Task: estimate the r²SCAN result for Ba2PoMnO6 [Fm-3m] (remark: not the ground state).
Answer: ΔH_f -2.3 eV/atom

Task: estimate the MS-PBEl result for Ta3NbMn2Ru6 [I4mm] (remark: doubtful: it includes the strain energy of another functional's geometry).
Answer: ΔH_f -0.3 eV/atom

Task: estimate the r²SCAN result for Ni5PtAl2 [I4/mmm].
Answer: ΔH_f -0.5 eV/atom

Q: What does AM05 give for MgScCu4 [F-43m]?
A: The ΔH_f is -0.2 eV/atom.